First-principles data

r²SCAN run on cobalt platinum selenide CoPtSe4 (P1, No. 1) finished: density of states N(E) averaged over approximately EF ± 0.4 eV = 0.354 states/eV per atom
r²SCAN run on intermetallic V2CrRh9 (P4/mmm, No. 123) finished: density of states N(E) averaged over approximately EF ± 0.4 eV = 0.835 states/eV per atom, spin polarization around the Fermi energy = 20.71 %, modulus of rigidity (Hill average) = 160.5 GPa, Hill-averaged Young's modulus = 399.4 GPa, second-order elastic constant C11 = 412.8 GPa, second-order elastic constant C12 = 182.6 GPa
HSE06 run on intermetallic V3Co2 (C2/c, No. 15) finished: density of states N(E) averaged over approximately EF ± 0.4 eV = 0.563 states/eV per atom
GFN1-xTB (tight binding) run on Si2CGe (Cmm2, No. 35), under uniaxial strain of +2% in the [001] direction finished: density of states N(E) averaged over approximately EF ± 0.4 eV = 0.059 states/eV per atom
HISS run on intermetallic Fe2Co2Cu5Au3 (Cm, No. 8) finished: density of states N(E) averaged over approximately EF ± 0.4 eV = 0.235 states/eV per atom, spin polarization around the Fermi energy = -10.14 %, maximum spin magnetic moment on a single atom = 3.433 Bohr magnetons
rev-vdW-DF2 run on CTe2 (Pa-3, No. 205) finished: density of states N(E) averaged over approximately EF ± 0.4 eV = 0.520 states/eV per atom
PBEsol run on titanium zirconium carbide Ti3ZrC3 (Cmcm, No. 63), using the Ti3VC3 cell parameters finished: density of states N(E) averaged over approximately EF ± 0.4 eV = 0.400 states/eV per atom, modulus of rigidity (Hill average) = 161.5 GPa, Hill-averaged Young's modulus = 409.6 GPa, Poisson's ratio (Voigt–Reuss–Hill average) = 0.268, polycrystalline longitudinal sound velocity = 9.290 km s⁻¹, vt (polycrystal) = 5.227 km s⁻¹
MS-B86bl run on NbCoNiAl (P42/mmc) finished: density of states N(E) averaged over approximately EF ± 0.4 eV = 0.536 states/eV per atom, spin polarization around the Fermi energy = -24.23 %
rev-vdW-DF2 run on Hf3ZrS5Te3 (P3m1, No. 156) finished: density of states N(E) averaged over approximately EF ± 0.4 eV = 0.285 states/eV per atom
LAK run on intermetallic Ti6NbAl5 (P2/m, No. 10), pressure: 12 GPa finished: density of states N(E) averaged over approximately EF ± 0.4 eV = 0.677 states/eV per atom
PBEsol run on hafnium titanium selenide HfTi3Se8 (C2/m, No. 12), -0.75% (001) biaxial strain (remark: doubtful: the average over energy may be far from the value at the Fermi level itself, and can even change the other way) finished: density of states N(E) averaged over approximately EF ± 0.4 eV = 0.301 states/eV per atom
PBEsol+D3(BJ) run on Al2PAs (P-3m1, No. 164) finished: density of states N(E) averaged over approximately EF ± 0.4 eV = 0.195 states/eV per atom
r²SCAN run on Ba3FeSn2O9 (P-3m1), +0.8% uniaxial strain along [11-20] finished: density of states N(E) averaged over approximately EF ± 0.4 eV = 0.113 states/eV per atom, spin polarization around the Fermi energy = 80.82 %, maximum spin magnetic moment on a single atom = 3.521 Bohr magnetons, total energy per atom referenced to zero strain = 0.496 meV atom⁻¹, tension-positive uniaxial stress = 1.712 GPa
HSE06 run on intermetallic Ag12Al5Ga (P-62m, No. 189) finished: density of states N(E) averaged over approximately EF ± 0.4 eV = 0.245 states/eV per atom
PBEsol run on yttrium scandium hafnium nitride YSc2Hf3N6 (C2/m, No. 12), +3% (010) biaxial strain finished: density of states N(E) averaged over approximately EF ± 0.4 eV = 0.250 states/eV per atom, total energy per atom referenced to zero strain = 31.87 meV atom⁻¹, mean biaxial stress (tension positive) = 14.07 GPa
r²SCAN run on Ta2MnPd9 (I4/mmm), +1.2% uniaxial strain along [100] (remark: not the ground state) finished: density of states N(E) averaged over approximately EF ± 0.4 eV = 0.496 states/eV per atom, spin polarization around the Fermi energy = 6.98 %, maximum spin magnetic moment on a single atom = 4.430 Bohr magnetons, total energy per atom referenced to zero strain = 1.638 meV atom⁻¹, tension-positive uniaxial stress = 2.803 GPa